DFT results

compound & symmetry & case & method & remark & result \\
\hline
non-crystalline TaSi₂ & - & generated by melt quenching & DFT-PBEsol & a learned potential made the glass & typical nearest-neighbor distance r_NN among Ta atoms 2.99 Å; typical Ta-to-nearest-Si distance 2.55 Å; typical nearest-neighbor distance r_NN among Si atoms 2.44 Å \\
tetragonal tantalum trialuminide & I4/mmm & antisite disorder, D0₂₂-type, Bragg-Williams order parameter 0.75, ordered: 1, random: 0 & DFT-PBEsol & - & typical spacing from one tantalum atom to the closest other tantalum atom 2.88 Å; typical separation of Ta from its nearest Al neighbour 2.73 Å; typical spacing from one aluminum atom to the closest other aluminum atom 2.73 Å \\